Simulation summary

formula	space group	system	theory	effective mass of electrons [m0]
TiSiN2O	Cc, #9	-	DFT (r2SCAN)	6.10
ordered PbS0.5Se0.5	P4/nmm, #129	-	TASK	0.20
MgSnO3	R32, #155	-	DFT (PBE)	0.26
GeSi2N4	Pm, #6	-	DFT (PBEsol)	0.42
GaAlO3	Cm, #8	-1% biaxial strain in the (010) plane	DFT-LDA	0.31
ordered W0.5Mo0.5S0.5Te1.5	Pmc21, #26	-	rev-vdW-DF2	0.55
cubic perovskite YAlO3	-	-	rSCAN	0.48
InGaAl2N4	P-42m	+4.5% biaxial strain in the (100) plane, other dimensions held	DFT-LDA	0.18
Cu2PbO2	C2/c, #15	-2.25% biaxial strain in the (001) plane	PBE+rVV10L	0.41
ordered AlAs0.75Sb0.25	Pmm2, #25	-	PBEsol+D3	0.21
LiAlI4	I41md, #109	-	DFT-LDA	0.39
Mg2Zn3O5	R3m	-	PBEsol+D3(BJ)	0.21
CaCl2-type CaBr2	Pnnm	-0.5% uniaxial strain along [010]	DFT (PBE)	0.80
MoSeTe	P-6m2, #187	-	DFT (PBEsol)	0.70
Al2BN3	P63mc	-	BLYP	0.37
LiAgTa2O6	R3, #146	-	WC	0.86